| Formula | Case | Functional | Dipole moment [D] |
|---|---|---|---|
| gaseous Ni(OMe)2 | name: dimethoxonickel | ωB97M-V without VV10//ωB97X-D3(BJ) | 0.01 |